At the r2SCAN+rVV10 level, Al(111) grown on Ag₂BaSnS₄(001) shows a shortest distance across the interface of 2.32 Å and an interface dipole of -0.526 eV.
At the r2SCAN+rVV10 level, P42/nmc HfO2(001) on Fd-3m C(100) shows a shortest distance across the interface of 1.43 Å and an interface dipole of -1.02 eV.